- tetragonal InAgS2, biaxially strained by -1% in the (110) plane: r2SCAN ε⊥ (normal to the (110) plane) 1.090 %
- NaCuSe (P4/nmm), +0.8% biaxial strain in the (110) plane: PBE ε⊥ (normal to the (110) plane) -0.802 %
- EuPd2Ge2 (P4/nmm), -0.75% biaxial strain in the (110) plane: PBE ε⊥ (normal to the (110) plane) 1.052 %
- BaLi4N2 (I41/amd), biaxially strained by +0.5% in the (110) plane: PBEsol ε⊥ (normal to the (110) plane) -0.494 %
- InScY2N4 (I4/mmm), biaxially strained by +1% in the (110) plane: PBE ε⊥ (normal to the (110) plane) -0.519 %
- ZrGeO4 (I-4m2), +3% biaxial strain in the (110) plane: r2SCAN ε⊥ (normal to the (110) plane) -3.325 %
- BaCaTi2O6 (P4/mmm), -1.6% biaxial strain in the (110) plane: PBE ε⊥ (normal to the (110) plane) 0.989 %
- tetragonal Fe2BaAs2, biaxially strained by -1.5% in the (110) plane: PBE (remark: doubtful) ε⊥ (normal to the (110) plane) 0.936 %